DFT results

* In5TlP6 (P31m): r²SCAN+rVV10 volume 25.8 Å³ per atom
* MgZnCl4 (P2/m), (102) surface: r2SCAN surface energy 0.12 J/m²
* CuZn2GaS4 (I-42m), temperature: 300: Boltzmann equation in r²SCAN mean lattice thermal conductivity in r2SCAN at 300 K 16.0 W/(m K), lattice thermal conductivity in its worst direction at 300 K by the Boltzmann equation in r2SCAN 15.86 W/(m K), ratio of the best direction's lattice thermal conductivity to the worst's at 300 K by the Boltzmann equation in r2SCAN 1.02, mean width of the phonons, as a share of their frequency, at 300 K by the Boltzmann equation in r2SCAN 2.29 %, share of the lattice thermal conductivity that is tunnelling between modes at 300 K by the Boltzmann equation in r2SCAN 1.29 %
* NbTaRaSe4 (Pbcm): r²SCAN's bands fitted to HSE06's (with spin-orbit coupling) band gap of the bands used, in HSE06 with spin-orbit coupling 0.76 eV
* Hf5B2CTe2 (R-3m): r2SCAN volume 17.3 Å³ per atom
* PtSiS (P213), temperature: 300: r²SCAN+rVV10 lattice thermal conductivity in its best direction at 300 K by the Boltzmann equation in r2SCAN 45.04 W/(m K), mean lattice thermal conductivity with one isotope of each element at 300 K by the Boltzmann equation in r2SCAN 46.27 W/(m K), share of the heat-carrying phonons' scattering that is by four-phonon collisions at 300 K by the Boltzmann equation in r2SCAN 4.1 %, free path beyond which half of the heat is carried at 300 K by the Boltzmann equation in r2SCAN 269.4 nm, lattice thermal conductivity along a at 300 K by the Boltzmann equation in r2SCAN 45.04 W/(m K), lattice thermal conductivity along b at 300 K by the Boltzmann equation in r2SCAN 45.04 W/(m K)
* CaZn2N2 (P-3m1): Meep, on r²SCAN with the gap of HSE06 wire-grid extinction ratio at 193 nm 32.3 dB, wire-grid transmittance at 193 nm 27 %
* MnBiPbO4 (Pc): r²SCAN+U volume 16.1 Å³ per atom
* PaTcGe (Pnma): r2SCAN root-mean-square Fermi velocity 1.68 10⁵ m/s
* tI-Sn5ZnNa2: r2SCAN volume 28.4 Å³ per atom
* Y3S4 (Pm-3m): r2SCAN volume 23.6 Å³ per atom
* WNb5Li5O18 (P3): r²SCANh (remark: without LO-TO splitting) highest zone-center phonon frequency 973 cm⁻¹
* CrCaP2O7 (P21/c): PBEsol+U electronic permittivity 3.00, lowest optical vibration 54 cm⁻¹, highest vibration at Γ, with the longitudinal shift 1243 cm⁻¹, polar coupling factor 1/ε∞ − 1/ε0 0.209
* Sn2SbTe2 (R3m): HSE06 (remark: without spin-orbit coupling) theoretical band gap 0.16 eV
* YCa3B8O15N (P63): HSE06 theoretical band gap 5.59 eV
* Pt5Hf4SnS20 (P2/m): r²SCAN+rVV10 density 6.56 g/cm³, energy above competing phases 7 meV/atom, cohesive energy 5.07 eV/atom
* Be3GePN5 (P21): evGW0 theoretical band gap 7.30 eV
* CdAsP (I212121), temperature: 600, bands: hse06, carriers: holes, doping: 19: strained cells' stresses (r²SCAN+rVV10) longitudinal modulus, as AMSET was given it 85 GPa
* YBO3 (R-3c): a learned potential, quasi-harmonic to first order, on a structure that the potential relaxed and DFT didn't mean linear thermal expansion at 300 K by a learned potential 2.1 10⁻⁶/K, mean linear thermal expansion from 300 to 1000 K by a learned potential 3.2 10⁻⁶/K, mean Grüneisen parameter at 300 K by a learned potential 0.40, thermal pressure coefficient at 300 K by a learned potential 0.92 MPa/K, thermal expansion along a at 300 K by a learned potential -2.2 10⁻⁶/K, thermal expansion along b at 300 K by a learned potential -2.2 10⁻⁶/K
* ScAl3 (R-3m): r2SCAN volume 17.1 Å³ per atom
* V2Al3LiS8 (Imm2): r2SCAN (remark: the magnetic order is undecided) net magnetic moment 0.29 μB per atom
* AgSbTe3 (R3m): r²SCAN+D4 bulk modulus 57 GPa
* AlNaO2 (P63/mmc), temperature: 300, grain: 2: r2SCAN lattice thermal conductivity in its best direction at 300 K by the Boltzmann equation in r2SCAN 26.14 W/(m K), mean lattice thermal conductivity with one isotope of each element at 300 K by the Boltzmann equation in r2SCAN 21.85 W/(m K), share of the heat-carrying phonons' scattering that is by four-phonon collisions at 300 K by the Boltzmann equation in r2SCAN 6.1 %, free path beyond which half of the heat is carried at 300 K by the Boltzmann equation in r2SCAN 12.7 nm, lattice thermal conductivity along a at 300 K by the Boltzmann equation in r2SCAN 26.14 W/(m K), lattice thermal conductivity along b at 300 K by the Boltzmann equation in r2SCAN 26.14 W/(m K)
* AlSiS3 (Cmc21): HSE06+D3 formation energy -0.94 eV per atom
* HgGe6SiSbAs (Imm2): Meep, on r²SCAN wire-grid extinction ratio at 365 nm 49.8 dB, wire-grid transmittance at 365 nm 59 %
* CuLi6H8 (Fm-3m): r2SCAN theoretical band gap 0.00 eV
* HfTaC (P3m1), (01-12) surface: r2SCAN surface energy 2.36 J/m²
* Pt2SrGe2 (P21/c), (3 0 2) slab: r2SCAN surface energy 0.90 J/m²
* Cu5Te4 (P4mm): r2SCAN shear modulus 16 GPa, Young's modulus 42 GPa
* spinel Ni2GeO4, temperature: 300: Boltzmann equation in r²SCAN+U (remark: without scattering by spins) mean lattice thermal conductivity in r2SCAN+U at 300 K 35.9 W/(m K), lattice thermal conductivity in its worst direction at 300 K by the Boltzmann equation in r2SCAN+U 35.89 W/(m K), ratio of the best direction's lattice thermal conductivity to the worst's at 300 K by the Boltzmann equation in r2SCAN+U 1.00
* Be6PN3 (Ia-3): r2SCAN net magnetic moment 0.00 μB per atom
* SnK2Te3 (Cmcm): HSE06 theoretical band gap 0.00 eV